According to DFT (PBEsol), CdPbSSe [P3m1] (cell parameters taken from CdHgSSe) (remark: without LO-TO splitting) has an ω_max(Γ) of 320 cm-1.